r²SCAN gives the point defect Hf<sub>Sr</sub> in tetragonal monostrontium ruthenate (space group I4/mcm, tetragonal) (substitution level 1/8) a length of lattice vector a of 5.482 Å, a c lattice constant of 7.968 Å, a mean dopant–neighbour distance over the 12 closest atoms of 2.572 Å and a ΔV/V (per-atom volumes) of -1.306 %. r²SCAN gives the point defect Y<sub>Ta</sub> in hexagonal tantalum diboride (Y doping level: 6.25%) a length of lattice vector a of 3.099 Å, a c lattice constant of 3.335 Å, a mean dopant–neighbour distance over the 12 closest atoms of 2.485 Å and a ΔV/V (per-atom volumes) of 1.476 %. r²SCAN gives the point defect Pt<sub>Ni</sub> in Ni<sub>4</sub>P<sub>4</sub>Ti<sub>5</sub> (space group P-1, triclinic) (substitution level 1/8) a length of lattice vector a of 3.508 Å, a unit-cell parameter b of 7.180 Å, a c lattice constant of 7.125 Å, a mean dopant–neighbour distance over the 12 closest atoms of 2.626 Å and a ΔV/V (per-atom volumes) of 2.023 %. r²SCAN predicts that the point defect Ni<sub>Zn</sub> (next to 1 W, 5 Zn and 8 Zr) in WZn<sub>3</sub>Zr<sub>4</sub> (space group P4/mmm, tetragonal) (substitution level 1/12) has a length of lattice vector a of 3.357 Å, a c lattice constant of 13.12 Å, a mean dopant–neighbour distance over the 14 closest atoms of 3.071 Å and a ΔV/V (per-atom volumes) of -0.742 %.